Calculated properties

At the DD-PBE0 level, C11H15CuCl2N2O2 in P1 shows a calculated E$_g$ of 2.55 eV.
According to HSE06+D3, HfSn$_2$S$_2$Se$_4$ in Cm has a calculated E$_g$ of 1.19 eV.
According to HSE03, W3VS6Se2 in P3m1 (at 4 GPa) has a calculated E$_g$ of 0.00 eV.
According to HSE06, Ga$_7$N$_3$As$_4$ in R3m has a calculated E$_g$ of 0.00 eV.
According to HSE06, ordered NbW$_{0.5}$Mo$_{2.5}$ in Imm2 has a calculated E$_g$ of 0.00 eV.
At the HSE12s level, Ba$_2$PdS in Fd-3m shows a calculated E$_g$ of 1.16 eV.
According to HISS, Pd$_3$TaTeSe$_7$ in Pm (cell parameters taken from Pt$_3$TaTeSe$_7$) has a calculated E$_g$ of 0.00 eV.
According to CAM-B3LYP, C$_2$H$_6$Zn in P2$_1$/c has a calculated E$_g$ of 8.45 eV.